{"formula": "alpha-Al₂O₃", "sg": "R-3c", "case": "Hᵢ-V_Al complex, charge -1, spin 1/2, about C1 symmetry, nucleus: Al with 6 O at 1.84 to 1.99 Å, 1.87 Å from the atom with the most spin", "xc": "r2SCAN on HSE06 geometries", "remark": "the isotropic part lacks core polarization", "²⁷Al isotropic hyperfine coupling constant [MHz]": -18.5, "²⁷Al dipolar hyperfine coupling b (A∥ = a_iso + 2b) [MHz]": 1.02}
{"formula": "AlN", "case": "Nᵢ, charge +1, spin 1, about Cs symmetry, nucleus: Al with 4 N at 1.84 to 1.90 Å, 1.9 Å from the atom with the most spin", "xc": "r2SCAN on HSE06 geometries", "remark": "the isotropic part lacks core polarization", "²⁷Al isotropic hyperfine coupling constant [MHz]": 24.5, "²⁷Al dipolar hyperfine coupling b (A∥ = a_iso + 2b) [MHz]": 4.40}